{"formula": "Cd2SnGeP4", "sg": "I-4", "xc": "r²SCAN+rVV10", "atomic volume [Å3/atom]": 23.7}
{"formula": "6H hexagonal perovskite Ba3SrTa2O9", "xc": "r2SCAN", "crystallographic density Dx [g/cm^3]": 6.73, "energy above the lowest-energy combination of other phases [meV/atom]": -20, "atomization energy per atom [eV atom⁻¹]": 6.54}
{"formula": "Fe8Co2Si(601)", "sg": "C2/m", "xc": "r2SCAN", "surface energy γ [J/m²]": 2.44}
{"formula": "La2Sn2O7", "sg": "P-1", "xc": "r2SCAN", "shear modulus G [GPa]": 34, "Young's modulus of elasticity [GPa]": 88}
{"formula": "ordered Mg0.6Hg0.4Se(031)", "sg": "Imm2", "xc": "r2SCAN", "surface energy γ [J/m²]": 0.44}
{"formula": "monoclinic ZrO2", "sg": "P21/c", "xc": "Boltzmann equation in r²SCAN", "Wigner coherence term as a fraction of the total lattice thermal conductivity at 300 K (r2SCAN, Boltzmann transport) [%]": 4.36, "anisotropy factor κ_lat(max)/κ_lat(min) at T = 300 K from the BTE with the r2SCAN meta-GGA": 1.34, "lowest principal lattice thermal conductivity at 300 K from the phonon Boltzmann equation with r2SCAN force constants [W m⁻¹ K⁻¹]": 8.70, "average phonon linewidth-to-frequency ratio at 300 K from the Boltzmann transport equation with r2SCAN [%]": 1.59, "orientation-averaged phonon thermal conductivity at 300 K from r²SCAN Boltzmann transport calculations [W m⁻¹ K⁻¹]": 10.27, "r2SCAN orientationally averaged lattice thermal conductivity κ_lat for 20 nm grains at 300 K [W m⁻¹ K⁻¹]": 5.14, "experiment": "thermal conductivity 7.1 W/(m K) (monoclinic, ceramic, 298 K, undoped)"}
{"formula": "RbGe", "sg": "I41/acd", "xc": "AMSET without the carriers' screening of phonons (r²SCAN's bands fitted to HSE06's, with spin-orbit coupling)", "POP share of the total hole scattering rate at 600 K (pure crystal) [%]": 99, "best-to-worst-axis S²σ ratio at 600 K from AMSET, at the hole concentration that maximises the best-axis S²σ": 1.2, "AMSET best-axis power factor S²σ at optimal hole doping at 600 K [μW/(cm K²)]": 0.9, "electrical conductivity σ computed with AMSET for 10¹⁹ cm⁻³ hole doping at 600 K [S/cm]": 3, "μh (p = 10¹⁹ cm⁻³, 600 K, AMSET) [cm²/(V s)]": 2}
{"formula": "PtSeS", "sg": "P3m1", "xc": "r²SCAN+rVV10", "r2SCAN-BTE phonon thermal conductivity at 300 K, maximised over all directions [W m⁻¹ K⁻¹]": 81.92}
{"formula": "ilmenite CdSnO3", "sg": "R-3", "xc": "a fit to the RPA's screening (on r²SCAN's bands)", "range-separation parameter μ [Å⁻¹]": 1.42}
{"formula": "Sc5Te4(310)", "sg": "I4/m", "xc": "r²SCAN+rVV10", "work function [eV]": 3.19}
{"formula": "Mg2CrNb2O8", "sg": "C2/c", "xc": "r²SCANh", "calculated direct band gap [eV]": 1.45, "crystallographic density Dx [g/cm^3]": 4.74, "energy above the lowest-energy combination of other phases [meV/atom]": 71}
{"formula": "HgCd2Te2Se", "sg": "I-4m2", "xc": "r²SCAN+rVV10", "magnetic moment per atom [μB per atom]": 0.00}
{"formula": "Bi3InTe6", "sg": "R3m", "xc": "r²SCAN+rVV10", "max. AOFM for longitudinal acoustic waves [10⁻¹⁵ s³/kg]": 17576.3, "maximum n⁷p²/(ρv) for Brillouin scattering [10⁻⁹ m² s/kg]": 121517, "pressure dependence of the mean index of refraction d⟨n⟩/dP [10⁻³ per GPa]": 320.12}
{"formula": "NiAs-type CuSn", "xc": "r2SCAN", "ΔHf [eV atom⁻¹]": 0.01}
{"formula": "ZrNi2Al5(114)", "sg": "I4/mmm", "case": "no spin", "xc": "r²SCAN+rVV10", "surface energy γ [J/m²]": 1.96}
{"formula": "La3ZnO", "sg": "Imma", "xc": "r²SCAN+rVV10", "magnetic moment per atom [μB per atom]": 0.00}